Calculated properties

Q: What does SevenNet-0 (machine-learned potential) give for copper bismuthate (Bi$_{2}$CuO$_{4}$) (P4/ncc) (remark: not the ground state)?
A: The lowest zone-centre optic mode frequency (negative when imaginary) is 39.74 cm-1.

Q: What does PBEsol+DMFT give for WMoNi2 (Pm)?
A: The largest local d moment surviving at long times in the paramagnet is 0.097 μB, the maximum short-time (τ = 0) d-shell moment is 1.748 μB and the mass enhancement factor is 1.255.